Calculated properties

When an In atom (neighbours O at 2.06, 2.08, 2.15 and 2.27 Å; nearest metal Ga at 3.08 Å; 1.99 Å from the defect) with the most spin in its sphere at an O vacancy (charge +1; the missing O was bonded to 2 In, 1 Ga and 1 Zn; nearest metals In at 2.0 Å, Zn at 2.2 Å, Ga at 2.3 Å, In at 2.8 Å and Zn at 3.2 Å) in amorphous InGaZnO4 is calculated with LAK on r2SCAN geometries (remark: a learned potential made the glass; it may ionize in a larger cell; this form is never the stable one in HSE06), the Ns↑ − Ns↓ in the atom's PAW sphere is 0.105 electrons, the p component of the local spin magnetization in the PAW sphere is 0.073 electrons and the nd↑ − nd↓ in the atom's PAW sphere is 0.003 electrons.
We ran RPA@PBEsol//r2SCAN+rVV10 on NH3 on Si-CH3-terminated α-cristobalite SiO2(101) (4.9 Si-CH3 per nm²) (associative (non-dissociative) adsorption at 0.61 nm⁻²) (remark: not checked against measurements) and found that its adsorbate binding energy Eb (more negative = stronger binding) is -0.16 eV.